W(110) surface with a 1/2 ML (2×1) oxygen overlayer in threefold sites, surface W atom (bonded to O and 10 W, and to N of the adsorbate; 1.0 Å below the adsorbate-free surface's top heavy atom; one of 2 alike) beside the adsorbed product of the step Hf(NMe2)4 → Hf(NMe2)3* + NMe2*, coverage 0.88 per nm² / RPBE ΔSCF on r²SCAN+rVV10 geometries (remark: its lab check passed, but had no case like this; the product may have lower forms) / W 4f7/2 binding energy (referenced to the Fermi level, calibrated to one measured line) 31.52 eV / ΔEB(W 4f7/2) relative to the substrate line 0.13 eV